{"formula": "Sr2MgZn", "sg": "P4/mmm", "xc": "DFT-r2SCAN", "lattice constant a [Å]": 3.937, "lattice constant c [Å]": 8.499, "density [g/cm³]": 3.340, "mean distance to the nearest neighbour [Å]": 3.436, "shortest distance between two atoms [Å]": 3.365}